First-principles data

reaction Mo(CH2CHCH2)Cp(CO)2* + O* → Mo(cyclo[CCHCHCHCH])(CH2CHCH2)(CO)2* + OH* on Mo(110) precovered with 9.1 O per nm², 1.75 nm² of surface per periodic cell | rev-vdW-DF2 (remark: this method missed its lab check on clean surfaces' barriers; the clean surface's cell may differ in width) | difference in gas-referenced transition-state energy between the covered and clean surfaces (covered − clean) 2.50 eV
the reaction H2O* → OH* + H* on Ru(0001) precovered with 1.9 (MeCp) per nm², 1.59 nm² cell | optB88-vdW//rev-vdW-DF2 (remark: the same calculation in rev-vdW-DF2 missed its lab check on clean surfaces' barriers; the clean surface's cell may differ in width) | difference in gas-referenced transition-state energy between the covered and clean surfaces (covered − clean) -0.09 eV
elementary step *CH3OH → *CH3O + *H on Ir(211) in the presence of 1.6 adsorbed MeCp per nm², 1.82 nm² of surface per periodic cell | r2SCAN+rVV10//rev-vdW-DF2 (remark: the same calculation in rev-vdW-DF2 missed its lab check on clean surfaces' barriers; the clean surface's cell may differ in width) | difference in gas-referenced transition-state energy between the covered and clean surfaces (covered − clean) 0.02 eV